DFT results

[rev-vdW-DF2] alpha-cristobalite SiO2 (101) surface carrying 4.9 × 10¹⁴ single silanols/cm², band of the N-N stretch of NH2 bonded to Hf and N (mixed with the wag of NH2 bonded to Hf and N; one mode per cell) at the reacting site after the step O-HfCl3* + N2H4 → O-HfCl2(NHNH2)* + HCl (earlier: HfCl4 binds at O-H and loses Cl as HCl), 1.6 nm² per periodic cell (remark: not checked against measurements; the product may have lower forms): infrared intensity (per cell, field normal to the surface) = 0.3 km/mol
[GGA-PBEsol] otherwise H-covered Si(110), band of the Si-H stretch of SiH bonded to Ge and two Si (one mode per cell) at the reacting site before the step GeH3* → GeH* + H2(g) (at two bonded surface atoms (Ge-GeH3 and Ge-H)), 1.3 nm² cell (remark: not checked against measurements): infrared intensity (per cell, field normal to the surface) = 7.2 km/mol
[rev-vdW-DF2] bare β-Si3N4(0001), band of the torsion of CH3 bonded to C (mixed with the torsion of CH3 bonded to N; one mode per cell) at the reacting site after the step Hf(NEtMe)4 → Hf(NEtMe)3* + NEtMe*, 1.5 nm² cell (remark: not checked against measurements; the product may have lower forms; less sure, as it couples to atoms that were held): infrared intensity (per cell, field normal to the surface) = 1.1 km/mol
[GGA-PBEsol] hydroxyl-covered (0001) face of alpha-Al2O3 with 15.3 bridged OH groups/nm², band of the skeletal bend at CH bonded to two C and Hf (mixed with the skeletal bend at Hf bonded to six C and four O; bend of CH bonded to two C and Hf; the higher in wavenumber of 2 such; one mode per cell) at the reacting site after the step O-H* + Hf(MeCp)2Me(OMe) → O-Hf(MeCp)2(OMe)* + CH4, 1.4 nm² per periodic cell (remark: not checked against measurements; the product may have lower forms; rough, from few k-points): infrared intensity (per cell, summed over both in-plane directions) = 5.2 km/mol